Relaxed structures from a DFT study of SiH3 adsorbed on Ru/Si-terminated CsCl-type RuSi(110) precovered with 3.1 PF3 per nm²

They can include metastable forms and reference structures, such as a clean host or a free molecule. Learned potentials proposed many of the starting structures, and made any amorphous part.

A slab (F9H3P3Ru32Si33), relaxed in rev-vdW-DF2 with the first 32 atoms held:
80
Lattice="10.1525 0 0 -3.3842 9.5719 0 0 0 22.5" pbc="T T F"
Ru 0.846 1.196 6
Si 3.384 1.196 6
Ru 5.922 1.196 6
Si 8.46 1.196 6
Si 0 3.59 6
Ru 2.538 3.59 6
Si 5.076 3.59 6
Ru 7.614 3.59 6
Ru -0.846 5.982 6
Si 1.692 5.982 6
Ru 4.23 5.982 6
Si 6.768 5.982 6
Si -1.692 8.375 6
Ru 0.846 8.375 6
Si 3.384 8.375 6
Ru 5.922 8.375 6
Si 0 0 8.072
Ru 2.538 0 8.072
Si 5.076 0 8.072
Ru 7.614 0 8.072
Ru -0.846 2.393 8.072
Si 1.692 2.393 8.072
Ru 4.23 2.393 8.072
Si 6.768 2.393 8.072
Si -1.692 4.786 8.072
Ru 0.846 4.786 8.072
Si 3.384 4.786 8.072
Ru 5.922 4.786 8.072
Ru -2.538 7.179 8.072
Si 0 7.179 8.072
Ru 2.538 7.179 8.072
Si 5.076 7.179 8.072
Ru 0.808 1.23 10.117
Ru 5.881 1.216 10.144
Ru 2.599 3.55 10.133
Ru 7.659 3.564 10.117
Ru -0.905 6.027 10.133
Ru 4.169 6.022 10.143
Ru 0.904 8.33 10.144
Ru 5.954 8.343 10.144
Si 3.369 1.173 10.165
Si 8.467 1.206 10.184
Si 0.013 3.609 10.163
Si 5.088 3.612 10.158
Si 1.676 5.959 10.165
Si 6.751 5.96 10.165
Si -1.675 8.394 10.157
Si 3.381 8.37 10.175
Ru 0.847 4.79 12.09
Ru 5.921 4.786 12.097
Ru -0.842 9.569 12.097
Si 5.1 0.005 12.235
Ru 7.66 0.067 12.162
Si 1.659 2.38 12.247
Si 6.718 2.412 12.199
Si 3.379 4.782 12.228
Si 8.46 4.751 12.248
Si -0.003 7.171 12.227
Si 5.073 7.202 12.236
Si -3.349 9.532 12.196
Ru -0.846 2.39 12.264
Ru 4.21 2.39 12.341
Ru 7.613 7.162 12.341
Ru 2.54 7.174 12.37
H -0.83 2.425 14.021
Si 8.362 1.037 14.266
P 4.162 2.387 14.553
P 2.472 7.121 14.592
P 7.634 7.119 14.554
H 9.336 0.341 15.164
H 7.377 1.706 15.175
F 2.806 2.672 15.311
F 5.063 3.409 15.348
F -1.779 5.947 15.312
F 1.103 7.348 15.347
F -1.868 8.319 15.344
F 4.559 1.082 15.352
F 2.908 5.81 15.36
F 6.275 7.041 15.356
F 3.333 8.143 15.435

A slab (F9H3P3Ru32Si33), relaxed in rev-vdW-DF2 with the first 32 atoms held:
80
Lattice="10.1525 0 0 -3.3842 9.5719 0 0 0 22.5" pbc="T T F"
Ru 0.846 1.196 6
Si 3.384 1.196 6
Ru 5.922 1.196 6
Si 8.46 1.196 6
Si 0 3.59 6
Ru 2.538 3.59 6
Si 5.076 3.59 6
Ru 7.614 3.59 6
Ru -0.846 5.982 6
Si 1.692 5.982 6
Ru 4.23 5.982 6
Si 6.768 5.982 6
Si -1.692 8.375 6
Ru 0.846 8.375 6
Si 3.384 8.375 6
Ru 5.922 8.375 6
Si 0 0 8.072
Ru 2.538 0 8.072
Si 5.076 0 8.072
Ru 7.614 0 8.072
Ru -0.846 2.393 8.072
Si 1.692 2.393 8.072
Ru 4.23 2.393 8.072
Si 6.768 2.393 8.072
Si -1.692 4.786 8.072
Ru 0.846 4.786 8.072
Si 3.384 4.786 8.072
Ru 5.922 4.786 8.072
Ru -2.538 7.179 8.072
Si 0 7.179 8.072
Ru 2.538 7.179 8.072
Si 5.076 7.179 8.072
Ru 0.815 1.221 10.125
Ru 5.881 1.22 10.141
Ru 7.647 3.569 10.125
Ru 4.224 5.985 10.091
Ru 5.959 8.344 10.141
Ru 0.85 8.371 10.091
Si 3.372 8.358 10.135
Si 3.367 1.172 10.166
Si 8.466 1.205 10.182
Si 0 3.591 10.182
Ru 2.534 3.591 10.175
Si 5.085 3.612 10.153
Ru -0.843 5.979 10.175
Si 1.71 6.008 10.173
Si 6.75 5.958 10.166
Si -1.674 8.391 10.153
Ru 5.906 4.784 12.11
Ru 2.567 7.22 12.112
Ru -0.844 9.557 12.11
Ru 7.661 0.065 12.168
Ru -0.84 2.404 12.247
Si 1.662 2.38 12.226
Si 6.715 2.415 12.197
Si 3.416 4.804 12.206
Si 8.457 4.754 12.227
Si 0.008 7.215 12.206
Si 5.062 7.215 12.249
Si -3.347 9.529 12.197
Si 1.731 9.569 12.247
Ru 4.203 2.369 12.329
Ru 0.888 4.843 12.341
Ru 7.602 7.145 12.329
H 9.299 2.38 14.014
Si 8.34 1.034 14.271
P 4.166 2.238 14.534
P 1.045 5.061 14.541
P 7.501 7.077 14.534
H 9.307 0.334 15.173
H 7.356 1.718 15.165
F 2.47 5.029 15.233
F 0.568 6.404 15.233
F 4.774 0.977 15.268
F 2.779 2.225 15.296
F 7.973 5.776 15.302
F 6.112 7.215 15.274
F 4.884 3.346 15.394
F -1.855 8.139 15.383
F 0.32 4.056 15.515

A slab (F9H3P3Ru32Si33), relaxed in rev-vdW-DF2 with the first 32 atoms held:
80
Lattice="10.1525 0 0 -3.3842 9.5719 0 0 0 22.5" pbc="T T F"
Ru 0.846 1.196 6
Si 3.384 1.196 6
Ru 5.922 1.196 6
Si 8.46 1.196 6
Si 0 3.59 6
Ru 2.538 3.59 6
Si 5.076 3.59 6
Ru 7.614 3.59 6
Ru -0.846 5.982 6
Si 1.692 5.982 6
Ru 4.23 5.982 6
Si 6.768 5.982 6
Si -1.692 8.375 6
Ru 0.846 8.375 6
Si 3.384 8.375 6
Ru 5.922 8.375 6
Si 0 0 8.072
Ru 2.538 0 8.072
Si 5.076 0 8.072
Ru 7.614 0 8.072
Ru -0.846 2.393 8.072
Si 1.692 2.393 8.072
Ru 4.23 2.393 8.072
Si 6.768 2.393 8.072
Si -1.692 4.786 8.072
Ru 0.846 4.786 8.072
Si 3.384 4.786 8.072
Ru 5.922 4.786 8.072
Ru -2.538 7.179 8.072
Si 0 7.179 8.072
Ru 2.538 7.179 8.072
Si 5.076 7.179 8.072
Ru 0.801 1.222 10.118
Ru 5.861 1.236 10.133
Ru 2.58 3.57 10.144
Ru 7.652 3.556 10.117
Ru -0.878 6.015 10.144
Ru 4.172 6.028 10.144
Ru 0.907 8.336 10.144
Ru 5.981 8.331 10.133
Si 3.372 1.174 10.158
Si 8.446 1.177 10.163
Si -0.007 3.58 10.183
Si 5.091 3.613 10.165
Si 1.695 5.987 10.175
Si 6.752 5.964 10.157
Si -1.675 8.398 10.165
Si 3.4 8.398 10.165
Ru 2.54 0 12.097
Ru 5.919 4.79 12.097
Ru 4.228 9.567 12.091
Si 0 0.036 12.247
Si 5.082 0.005 12.229
Si 1.742 2.374 12.198
Si 6.801 2.405 12.247
Ru 0.799 4.717 12.162
Si 3.361 4.781 12.235
Si 8.426 4.826 12.197
Si 0.003 7.155 12.236
Si 5.079 7.186 12.228
Ru 4.25 2.397 12.341
Ru 9.304 2.395 12.263
Ru -2.538 7.197 12.341
Ru 2.537 7.182 12.371
H 9.285 2.362 14.019
Si 0.105 3.741 14.266
P 4.292 2.404 14.555
P -2.556 7.244 14.554
P 2.597 7.241 14.592
H 1.085 3.06 15.17
H -0.864 4.44 15.168
F 3.398 1.375 15.348
F 5.648 2.131 15.316
F 6.957 6.041 15.348
F 3.972 7.052 15.349
F 6.85 8.412 15.311
F 3.881 3.706 15.35
F 1.761 6.198 15.435
F -1.196 7.333 15.354
F 2.126 8.541 15.358

A slab (F9H3P3Ru32Si33), relaxed in rev-vdW-DF2 with the first 32 atoms held:
80
Lattice="10.1525 0 0 -3.3842 9.5719 0 0 0 22.5" pbc="T T F"
Ru 0.846 1.196 6
Si 3.384 1.196 6
Ru 5.922 1.196 6
Si 8.46 1.196 6
Si 0 3.59 6
Ru 2.538 3.59 6
Si 5.076 3.59 6
Ru 7.614 3.59 6
Ru -0.846 5.982 6
Si 1.692 5.982 6
Ru 4.23 5.982 6
Si 6.768 5.982 6
Si -1.692 8.375 6
Ru 0.846 8.375 6
Si 3.384 8.375 6
Ru 5.922 8.375 6
Si 0 0 8.072
Ru 2.538 0 8.072
Si 5.076 0 8.072
Ru 7.614 0 8.072
Ru -0.846 2.393 8.072
Si 1.692 2.393 8.072
Ru 4.23 2.393 8.072
Si 6.768 2.393 8.072
Si -1.692 4.786 8.072
Ru 0.846 4.786 8.072
Si 3.384 4.786 8.072
Ru 5.922 4.786 8.072
Ru -2.538 7.179 8.072
Si 0 7.179 8.072
Ru 2.538 7.179 8.072
Si 5.076 7.179 8.072
Ru 5.938 1.179 10.098
Ru 2.475 3.639 10.138
Ru -0.784 5.941 10.138
Ru 4.292 5.935 10.132
Ru 0.783 8.415 10.131
Si 3.373 8.362 10.128
Ru 5.895 8.388 10.1
Ru 0.867 1.189 10.165
Si 3.395 1.214 10.163
Si 8.459 1.195 10.2
Si -0.003 3.586 10.194
Si 5.057 3.57 10.157
Ru 7.604 3.602 10.169
Si 1.712 6.014 10.166
Si 6.783 5.998 10.165
Si -1.705 8.349 10.158
Ru 4.202 2.396 12.091
Ru 2.576 7.22 12.074
Ru 7.613 7.164 12.094
Ru 7.637 0.053 12.201
Si 1.694 2.404 12.231
Si 6.696 2.397 12.19
Si -1.684 4.787 12.239
Si 3.392 4.801 12.21
Si 0.007 7.191 12.216
Si -3.356 9.509 12.19
Si 5.127 0.036 12.278
Ru -0.834 2.378 12.254
Si 5.094 7.246 12.282
Ru 0.863 4.84 12.358
Ru 5.92 4.787 12.353
Ru -0.822 9.556 12.353
H 9.3 2.363 14.014
Si 8.329 1.017 14.293
P 5.821 4.814 14.562
P 1.018 4.934 14.577
P -0.827 9.555 14.564
H 9.29 0.296 15.186
H 7.35 1.71 15.189
F 5.243 3.559 15.323
F 2.196 4.185 15.319
F 4.955 5.913 15.3
F 1.211 6.341 15.27
F -1.503 8.35 15.328
F 1.861 1.155 15.364
F 7.137 4.996 15.413
F 0.54 9.563 15.354
F -0.157 4.411 15.49

A slab (F9H3P3Ru32Si33), relaxed in rev-vdW-DF2 with the first 32 atoms held:
80
Lattice="10.1525 0 0 -3.3842 9.5719 0 0 0 22.5" pbc="T T F"
Ru 0.846 1.196 6
Si 3.384 1.196 6
Ru 5.922 1.196 6
Si 8.46 1.196 6
Si 0 3.59 6
Ru 2.538 3.59 6
Si 5.076 3.59 6
Ru 7.614 3.59 6
Ru -0.846 5.982 6
Si 1.692 5.982 6
Ru 4.23 5.982 6
Si 6.768 5.982 6
Si -1.692 8.375 6
Ru 0.846 8.375 6
Si 3.384 8.375 6
Ru 5.922 8.375 6
Si 0 0 8.072
Ru 2.538 0 8.072
Si 5.076 0 8.072
Ru 7.614 0 8.072
Ru -0.846 2.393 8.072
Si 1.692 2.393 8.072
Ru 4.23 2.393 8.072
Si 6.768 2.393 8.072
Si -1.692 4.786 8.072
Ru 0.846 4.786 8.072
Si 3.384 4.786 8.072
Ru 5.922 4.786 8.072
Ru -2.538 7.179 8.072
Si 0 7.179 8.072
Ru 2.538 7.179 8.072
Si 5.076 7.179 8.072
Ru 0.785 1.236 10.133
Ru 5.878 1.222 10.117
Ru 2.576 3.556 10.117
Ru 7.656 3.57 10.144
Ru -0.904 6.028 10.144
Ru 4.198 6.015 10.144
Ru 0.904 8.331 10.133
Ru 5.984 8.336 10.144
Si 3.37 1.177 10.163
Si 8.448 1.174 10.158
Si 0.015 3.613 10.165
Si 5.069 3.58 10.183
Si 1.675 5.964 10.157
Si 6.772 5.987 10.175
Si -1.676 8.398 10.165
Si 3.401 8.398 10.165
Ru 7.617 0 12.097
Ru 0.844 4.789 12.097
Ru -0.849 9.567 12.091
Si 0.006 0.005 12.229
Si 5.077 0.036 12.247
Si 1.725 2.405 12.247
Si 6.818 2.374 12.198
Ru 5.875 4.717 12.162
Si 3.35 4.827 12.197
Si 8.437 4.781 12.235
Si 0.003 7.186 12.229
Si 5.079 7.155 12.236
Ru -0.827 2.398 12.341
Ru 4.229 2.394 12.263
Ru 2.538 7.198 12.341
Ru -2.538 7.181 12.371
H 4.208 2.362 14.019
Si 5.183 3.74 14.266
P -0.782 2.404 14.554
P -2.488 7.245 14.593
P 2.525 7.243 14.554
H 6.164 3.059 15.169
H 4.214 4.439 15.168
F 8.467 1.384 15.349
F 0.572 2.118 15.315
F 1.873 6.047 15.349
F 1.794 8.42 15.313
F -1.179 3.711 15.35
F 6.877 6.165 15.435
F -1.108 7.125 15.354
F 3.888 7.316 15.351
F 7.128 8.522 15.356

A slab (F9P3Ru32Si32), relaxed in rev-vdW-DF2 with the first 32 atoms held:
76
Lattice="10.1525 0 0 -3.3842 9.5719 0 0 0 22.5" pbc="T T F"
Ru 0.846 1.196 6
Si 3.384 1.196 6
Ru 5.922 1.196 6
Si 8.46 1.196 6
Si 0 3.59 6
Ru 2.538 3.59 6
Si 5.076 3.59 6
Ru 7.614 3.59 6
Ru -0.846 5.982 6
Si 1.692 5.982 6
Ru 4.23 5.982 6
Si 6.768 5.982 6
Si -1.692 8.375 6
Ru 0.846 8.375 6
Si 3.384 8.375 6
Ru 5.922 8.375 6
Si 0 0 8.072
Ru 2.538 0 8.072
Si 5.076 0 8.072
Ru 7.614 0 8.072
Ru -0.846 2.393 8.072
Si 1.692 2.393 8.072
Ru 4.23 2.393 8.072
Si 6.768 2.393 8.072
Si -1.692 4.786 8.072
Ru 0.846 4.786 8.072
Si 3.384 4.786 8.072
Ru 5.922 4.786 8.072
Ru -2.538 7.179 8.072
Si 0 7.179 8.072
Ru 2.538 7.179 8.072
Si 5.076 7.179 8.072
Ru 0.788 1.23 10.132
Ru 5.916 1.201 10.089
Ru 2.544 3.586 10.089
Ru 7.673 3.555 10.132
Ru -0.903 6.023 10.148
Ru 4.178 6.026 10.132
Ru 0.898 8.332 10.132
Ru 5.98 8.335 10.148
Si 3.387 1.201 10.167
Si 8.442 1.177 10.166
Si 0.018 3.607 10.165
Si 5.074 3.586 10.165
Si 1.68 5.958 10.166
Si 6.751 5.958 10.174
Si -1.675 8.4 10.177
Si 3.395 8.398 10.165
Ru 2.556 0.025 12.095
Ru 7.607 -0.001 12.108
Ru 4.232 2.396 12.126
Ru 0.847 4.779 12.108
Ru 5.905 4.761 12.091
Si 0.025 0.015 12.215
Si 8.443 4.78 12.214
Si 0.006 7.207 12.215
Si 5.077 7.16 12.214
Si 5.072 0.032 12.267
Si 1.724 2.4 12.267
Si 6.743 2.393 12.272
Ru 9.303 2.389 12.333
Si 3.393 4.763 12.272
Ru 2.537 7.174 12.333
Ru 7.613 7.178 12.363
P 9.293 2.362 14.551
P 2.513 7.161 14.55
P 7.604 7.162 14.581
F 8.36 1.332 15.299
F 0.467 2.063 15.35
F 1.87 5.93 15.302
F 6.796 6.044 15.343
F 1.77 8.303 15.346
F -1.289 3.655 15.351
F -1.189 7.017 15.371
F 3.873 7.211 15.352
F 7.04 8.408 15.373
